Simulation summary

* La3Pt6Cu2Au (C2/m): DFT (PBEsol) mean Au–neighbor distance (12 nearest neighbors) 2.967 Å, mean Cu–neighbor distance (12 nearest neighbors) 2.945 Å
* Ga3AlAs3Sb (Amm2, no. 38): SCAN (remark: doubtful: it includes the strain energy of another functional's geometry) heat of formation -0.34 eV atom⁻¹
* PdCuSbO (P4/nmm, no. 129): MACE-MPA-0 (machine-learned potential) single-crystal elastic constant C44 9.97 GPa, ν_H 0.342
* ZrSc2Pt3Pd3In3 (Imm2, no. 44): DFT (PBEsol) (remark: without LO-TO splitting) highest-frequency Γ mode without LO–TO splitting 226 cm^-1
* Pd2InF8 (C2/m, no. 12): DFT-LDA lowest zone-centre optic mode frequency (negative when imaginary) 33.58 cm^-1
* L1₂-ordered Pt3Ag: PET-OMat-S (machine-learned potential) lowest zone-centre optic mode frequency (negative when imaginary) 109.8 cm^-1
* BeCuGaTe3 (Cm, no. 8): SevenNet-0+D3(BJ) (machine-learned potential) heat of formation -0.24 eV atom⁻¹
* RhAl3 (Pm-3n, no. 223): rVV10 lowest zone-centre optic mode frequency (negative when imaginary) 123.8 cm^-1
* Ta5V2 (R-3m, no. 166): DFT (PBEsol) lowest zone-centre optic mode frequency (negative when imaginary) 84.07 cm^-1, e-ph resistivity at 300 K (I ∥ ab) 26.82 micro-ohm cm, ρ_c (phonon-limited, 300 K) 24.25 micro-ohm cm, λ 0.925, electron mean free path at 300 K 2.544 nm
* K2Mg2PSb (P4mm, no. 99): DFT (PBEsol) single-crystal elastic constant C33 42.66 GPa, single-crystal elastic constant C44 13.41 GPa, ν_H 0.231, longitudinal sound velocity v_l (polycrystalline) 4.331 km s⁻¹, isotropic aggregate V_S 2.562 km s⁻¹, Debye temperature Θ_D from the average sound velocity 279.5 K
* MgScRuCu (F-43m): DFT-LDA density of states within about 0.2 eV of the Fermi energy 0.302 states/eV per atom, mean Fermi velocity ⟨v_F⟩ 3.963 10⁵ m/s
* PdAuAgIn (Pmmm), on the lattice of PdAuCuIn: MS-B86bl density of states within about 0.2 eV of the Fermi energy 0.353 states/eV per atom, mean Fermi velocity ⟨v_F⟩ 8.023 10⁵ m/s
* LiAu2Sn (Fm-3m, no. 225): PET-OMat-S (machine-learned potential) heat of formation -0.40 eV atom⁻¹
* MgTlO6I (P312, no. 149), at p = 16 GPa: HSE06 hybrid DFT computed direct band gap 3.173 eV
* Ga5N4As (I-4m2, no. 119): PET-OMAD-S (machine-learned potential) G_VRH 64.23 GPa, Young's modulus (Voigt–Reuss–Hill average) 167.6 GPa, single-crystal elastic constant C11 227.4 GPa, single-crystal elastic constant C12 88.93 GPa, single-crystal elastic constant C13 114.8 GPa, single-crystal elastic constant C33 197.3 GPa
* YZnSn2 (P4/nmm, no. 129), (001)-plane biaxial strain: +0.5%: r2SCAN meta-GGA a-axis length 4.358 Å, c-axis lattice parameter 9.845 Å, calculated density 6.958 g/cm³, nearest-neighbor distance averaged over all atoms 2.956 Å, minimum first-shell distance around Sn 2.791 Å, longest Sn bond length in the first coordination shell 3.299 Å
* BTeF (Amm2, no. 38): PBEsol+D3(BJ) (remark: doubtful: it relaxed to a cell whose proportions differ from the given one's by over 8%) compression modulus 16 GPa
* Mg2HgZnS4 (P3m1, no. 156): DFT-LDA reciprocal of the direction-averaged inverse hole effective mass 0.413 m₀
* Si5C (P3m1, no. 156): HSE06 hybrid DFT heat of formation 0.29 eV atom⁻¹
* CaTlSCl (R3m, no. 160): r2SCAN+rVV10 a-axis length 4.041 Å, c-axis lattice parameter 23.31 Å, calculated density 4.716 g/cm³, nearest-neighbor distance averaged over all atoms 2.835 Å
* GeP (R-3m, no. 166): MS-B86bl (remark: doubtful: it includes the strain energy of another functional's geometry) relative total energy (P-3m1 phase taken as zero) -30.63 meV atom⁻¹
* HfZrS3Se (Cm, no. 8): optPBE-vdW heat of formation -1.66 eV atom⁻¹
* CsBaP (P4/nmm, no. 129): r2SCAN meta-GGA (remark: doubtful) reciprocal of the direction-averaged inverse hole effective mass 1.140 m₀
* Mg3Zn2Se5 (R-3m, no. 166): LAK (remark: doubtful: it includes the strain energy of another functional's geometry) heat of formation -0.97 eV atom⁻¹